Simulation summary

compound & case & method & remark & W 4f BE shift vs. the same atom without the defect [eV] & ΔE_B^initial(W 4f) vs. the same atom without the defect [eV] & W 4f ΔBE, final-state part (with defect minus without, same atom) [eV] \\
\hline
amorphous HfO2 on single-layer WSe2 & W atom (bonded to 1 F at 2.22 Å and 5 Se at 2.49 to 2.53 Å; bonded to the added F; 3.1 Å into the monolayer WSe2 from the other interface) at a Se vacancy with added 2 F (charge 0; 1.3 Å into the monolayer WSe2 from the interface) in a stack & PBEsol ΔSCF on HSE06+D3(BJ) geometries & atoms' shifts narrowly missed their lab check; one small model of the interface & 0.46 & 0.50 & -0.04 \\